Calculated properties

transition-state theory on optB88-vdW//r2SCAN+rVV10 run on Si-H-terminated α-cristobalite SiO₂(101) (4.9 groups/nm²), reaction Si-H* + SiMe3(NMe2) → Si-NMe2* + SiHMe3 (SiMe3(NMe2) = (dimethylamino)trimethylsilane), 1.63 nm² supercell, gas pressure 10 Pa (remark: r2SCAN+rVV10 missed its lab check on sticking probabilities) finished: common logarithm of the net per-site reaction rate in s⁻¹ at 150 °C, competition from other reactions ignored = -15.0, common logarithm of the net per-site reaction rate in s⁻¹ at 250 °C, competition from other reactions ignored = -12.7, common logarithm of the net per-site reaction rate in s⁻¹ at 350 °C, competition from other reactions ignored = -11.1, common logarithm of the net per-site reaction rate in s⁻¹ at 450 °C, competition from other reactions ignored = -9.9